Compound	Space group	Theory	net spin moment [μ_B/atom]
ZnNi4La	F-43m	r²SCAN	0.13
Pt5PdRh4	P4/mmm	r²SCAN	0.09